Formula	Symmetry	Theory	Modulus of elasticity in shear [GPa]	Young's modulus [GPa]
cubic MgAuAl	F-43m	r²SCAN	29	78
trigonal BiRhWO6	P3	r²SCAN	45	117
trigonal Hf2Au2N	P-3m1	r²SCAN	54	145
monoclinic Nb9Rh26Pd9	Cm	GGA-PBEsol	130	334
tetragonal Ni24Ru3OsZn4	P4/mmm	r²SCAN	96	248
orthorhombic TlHo2(AsO4)3	Fddd	r2SCAN+rVV10	56	148
triclinic BiSb2AsO6	P-1	r²SCAN	18	44
orthorhombic Mg9MnO10	Cmmm	r2SCAN+U	124	298